Simulation summary

With r2SCAN, we obtain for La3IrGa [P-1] an elastic modulus c24 of -0.4 GPa, an elastic modulus c25 of -4.6 GPa, an elastic modulus c26 of 4.2 GPa, an elastic modulus c34 of -1.2 GPa, an elastic modulus c35 of -3.1 GPa and an elastic modulus c36 of 2.9 GPa.
With r2SCAN+U, we obtain for MnZrO4 [P2/c] an elastic modulus c46 of -3.9 GPa.
Calculations on Y8CoZn2 [C2/m] with r2SCAN yield an elastic modulus c11 of 84.1 GPa, an elastic modulus c12 of 31.3 GPa, an elastic modulus c13 of 38.5 GPa, an elastic modulus c22 of 85.7 GPa, an elastic modulus c23 of 33.9 GPa and an elastic modulus c33 of 78.9 GPa.
Calculations on In3Te4 [R-3m] with r2SCAN+rVV10 yield an elastic modulus c11 of 76.7 GPa, an elastic modulus c12 of 29.3 GPa, an elastic modulus c13 of 19.3 GPa, an elastic modulus c33 of 38.3 GPa, an elastic modulus c44 of 12.0 GPa and an elastic modulus c14 of 1.5 GPa.
With r2SCAN, we obtain for Ag5ScSe4 [C2/m] an elastic modulus c46 of -0.5 GPa.
With r2SCAN, we obtain for Cu3SnO4 [Cm] an elastic modulus c46 of -10.0 GPa.
With r2SCAN+U, we obtain for Cs2V5O13 [I4mm] an elastic modulus c11 of 62.7 GPa, an elastic modulus c12 of 12.2 GPa, an elastic modulus c13 of 6.0 GPa, an elastic modulus c33 of 20.6 GPa, an elastic modulus c44 of 12.4 GPa and an elastic modulus c66 of 26.9 GPa.
With r2SCAN, we obtain for GeSi [C2/m] an elastic modulus c44 of 43.0 GPa, an elastic modulus c55 of 61.3 GPa, an elastic modulus c66 of 61.2 GPa, an elastic modulus c15 of -0.3 GPa, an elastic modulus c25 of -0.1 GPa and an elastic modulus c35 of -1.2 GPa.
Calculations on Mg2SnF6 [P-31m] with r2SCAN yield an elastic modulus c11 of 128 GPa, an elastic modulus c12 of 62.3 GPa, an elastic modulus c13 of 58.1 GPa, an elastic modulus c33 of 84.3 GPa, an elastic modulus c44 of 34.4 GPa and an elastic modulus c15 of -12.2 GPa.
With r2SCAN, we obtain for MnHf4N5 [I4/m] an elastic modulus c11 of 492 GPa, an elastic modulus c12 of 146 GPa, an elastic modulus c13 of 128 GPa, an elastic modulus c33 of 547 GPa, an elastic modulus c44 of 144 GPa and an elastic modulus c66 of 163 GPa.
Calculations on Sc8RuZn2 [C2/m] with r2SCAN yield an elastic modulus c44 of 50.5 GPa, an elastic modulus c55 of 14.7 GPa, an elastic modulus c66 of 50.3 GPa, an elastic modulus c15 of 0.4 GPa, an elastic modulus c25 of 1.8 GPa and an elastic modulus c35 of -1.6 GPa.
With r2SCAN+rVV10, we obtain for C4H4N2S2 [P21/c] an elastic modulus c11 of 14.6 GPa, an elastic modulus c12 of 9.1 GPa, an elastic modulus c13 of 16.1 GPa, an elastic modulus c22 of 24.4 GPa, an elastic modulus c23 of 7.5 GPa and an elastic modulus c33 of 30.1 GPa.
Calculations on Rh2CuAl8 [C2/m] with r2SCAN yield an elastic modulus c11 of 224 GPa, an elastic modulus c12 of 87.1 GPa, an elastic modulus c13 of 90.8 GPa, an elastic modulus c22 of 184 GPa, an elastic modulus c23 of 91.3 GPa and an elastic modulus c33 of 236 GPa.
Calculations on Zr3Au2Ga4 [C2/m] with r2SCAN yield an elastic modulus c44 of 71.9 GPa, an elastic modulus c55 of 37.3 GPa, an elastic modulus c66 of 75.8 GPa, an elastic modulus c15 of -20.0 GPa, an elastic modulus c25 of 10.9 GPa and an elastic modulus c35 of -40.7 GPa.
Calculations on Au5Zn [P4/mmm] with r2SCAN yield an elastic modulus c11 of 169 GPa, an elastic modulus c12 of 131 GPa, an elastic modulus c13 of 141 GPa, an elastic modulus c33 of 155 GPa, an elastic modulus c44 of 30.8 GPa and an elastic modulus c66 of 17.4 GPa.
Calculations on Mg2AgGa2Al2 [C2/m] with r2SCAN yield an elastic modulus c44 of 16.0 GPa, an elastic modulus c55 of 30.7 GPa, an elastic modulus c66 of 6.5 GPa, an elastic modulus c15 of 16.8 GPa, an elastic modulus c25 of 0.4 GPa and an elastic modulus c35 of 4.3 GPa.